{"formula": "hydrogen-doped Zn2SnO4 (P4122) (H on 1.56% of O sites, 7.7 × 10²⁰ H atoms per cm³)", "case": "periodic array of neutral dopants, site beside 3 Zn and 1 Sn, at the undoped r2SCAN lattice, site symmetry 1", "xc": "r²SCAN", "remark": "not checked against measurements", "interatomic distance from H averaged over its first nearest neighbors (1NN) [Å]": 2.200, "shortest nearest-neighbour bond length at the hydrogen atom [Å]": 1.939, "d_max(H–NN) [Å]": 2.547, "off-site displacement of the hydrogen atom [Å]": 0.28, "⟨dNN⟩ of the replaced atom in the pure host [Å]": 2.042, "⟨Δa/a⟩ expected on full cell relaxation [%]": 0.140}